1. gaseous BMe2(OtBu): PBE0-D3(BJ) B-C bond distance, center to ligand 1.580 Å, B-O bond distance, center to ligand 1.357 Å, partial charge on the central B from IAO population analysis 0.47 e, q<sub>Bader</sub>(B), central atom 2.12 e
2. intermediate in the gas-phase exchange of ligands between Ga(C<sub>2</sub>H<sub>5</sub>)<sub>3</sub> and BH<sub>3</sub> to give GaH(C<sub>2</sub>H<sub>5</sub>)<sub>2</sub> and BH<sub>2</sub>CH<sub>2</sub>CH<sub>3</sub>, singlet state, after bond formation but before bond cleavage: ωB97X-D3(BJ) d(B–C) for the bond formed by the reaction 1.68 Å, boron-carbon bond order from Mayer analysis for the bond that the reaction forms 0.84
3. gaseous B(tBu)Cl2, name: (tert-butyl)dichloroborane: ωB97X-D3(BJ) distance between the central B atom and a coordinating C atom 1.577 Å, distance between the central B atom and a coordinating Cl atom 1.754 Å, bond angle ∠(C–B–Cl) 122 °, Cl–B–Cl angle 116 °
4. the product complex of the gas-phase ligand exchange Co(CH2CHCH2)(CO)3 + BH3 → CoH(CO)3 + BH2CH2CHCH2, singlet: ωB97X-D3(BJ) d(B–C) for the bond formed by the reaction 1.61 Å, boron-carbon bond order from Mayer analysis for the bond that the reaction forms 1.01
5. gaseous [BMe2(OMe)]2: PBE0-D3(BJ) B-C bond distance, center to ligand 1.591 Å, B-O bond distance, center to ligand 1.563 Å, partial charge on the central B from IAO population analysis 0.42 e, q<sub>Bader</sub>(B), central atom 2.12 e, through-space distance between the two central atoms 2.263 Å
6. gaseous BMe(OiPr)⁻, singlet, anion of: isopropoxo(methyl)boron: ωB97X-D3(BJ) distance between the central B atom and a coordinating C atom 1.617 Å, B–O separation 1.403 Å, bond angle ∠(C–B–O) 107 °
7. gaseous BMe3(NMe3): PBE0-D3(BJ) B-C bond distance, center to ligand 1.620 Å, B-N bond distance, center to ligand 1.724 Å, partial charge on the central B from IAO population analysis 0.17 e, q<sub>Bader</sub>(B), central atom 1.95 e
8. the gas-phase ligand exchange B(CH3)3 + AlCl3 → BCl(CH3)2 + Al(CH3)Cl2: ωB97X-D3(BJ) length of the reacting B–C bond in the first reactant 1.58 Å, MBO(B–C) for the reacting bond in the first reactant 1.19, first reactant's Hirshfeld charge on boron 0.20 e, reacting Al-Cl bond distance in reactant 2 2.07 Å, second-reactant Mayer bond order for the Al–Cl bond that undergoes reaction 1.27, Hirshfeld charge at the Al center of the second reactant 0.54 e